Q: What does r2SCAN+rVV10 give for C9H13FN6O3 [P-1]?
A: The shear modulus is 7.9 GPa, the elastic modulus (E) is 20.6 GPa, the Poisson's ratio ν is 0.31, the crystallographic density D_x is 1.64 g/cc, the bulk modulus is 15.3 GPa and the universal anisotropy index A^U is 13.

Q: What does r2SCAN+U give for Cu3Ni(OH)6Cl2 [R-3m]?
A: The shear modulus is 25.7 GPa, the elastic modulus (E) is 69.2 GPa, the Poisson's ratio ν is 0.35, the crystallographic density D_x is 3.75 g/cc, the bulk modulus is 76.3 GPa and the universal anisotropy index A^U is 1.6.